Formula & Space group & Functional & Remark & Mixing enthalpy with respect to P4222 CsRbHgTe and P4222 CsKHgTe [meV per atom] \\
\hline
Cs$_{4}$K$_{3}$RbHg$_{4}$Te$_{4}$ & P222, No. 16 & revM06 & doubtful: it includes the strain energy of another functional's geometry & 4.313 \\